Simulation summary

SnPtSe4 [P2/m, #10], 2D slab, 1 layer; DFT (LDA); ionization energy 5.60 eV